Simulation summary

compound	symmetry	case	functional	remark	result
rhombohedral Ga4Cu2Sc	R-3m, no. 166	-	PBEsol	-	elastic constant C33 143.3 GPa; elastic constant C44 35.39 GPa; νH 0.312; longitudinal wave velocity of the polycrystalline aggregate 4.777 km s⁻¹; speed of sound (shear waves, polycrystal) 2.497 km s⁻¹; Debye temperature derived from elastic moduli 333.7 K
trigonal SnTaZrS6	P3m1, no. 156	-	r²SCAN	doubtful: it includes the strain energy of another functional's geometry	ΔEf -1.1 eV atom⁻¹
tetragonal CGe2	I4_1/amd, no. 141	-	PBEsol	-	ΔEf 0.6 eV atom⁻¹
cubic PtCoGe	F-43m, no. 216	with the lattice vectors of RhPtGe	r²SCAN	doubtful	magnetic moment per atom 0.3 μB/atom
H3OI	R3m	-	AFQMC	-	atomization energy per atom 2.930 eV atom⁻¹
rhombohedral ordered Mg0.5Hg0.5S	R-3m, no. 166	(0001) plane strained biaxially by -0.5%	WC	-	strain energy 0.286 meV per atom; ⟨σ∥⟩ (tension positive) -0.394 GPa
TaSi3Ge4	Pm	-	LAK	-	N(E) within ~0.2 eV of EF 0.510 states/eV per atom
monoclinic Ga2B2N3As	Cm, no. 8	-	r²SCAN	-	volumetric mass density 5.458 g/cm³; mean distance to the closest neighbouring atom 1.743 angstrom; lattice parameter a 11.46 angstrom; b 3.092 angstrom; lattice constant c 5.397 angstrom; β (conventional cell) 117.9 degrees